Simulation summary

With PBEsol, we obtain for Co1 Pd6 Zn1 [P4/mmm] a mean density of states in a window of roughly ±0.4 eV centred on EF of 1.109 states/eV per atom, a spin polarization near EF of -32.56 % and a highest spin moment of any atom of 2.061 Bohr magnetons.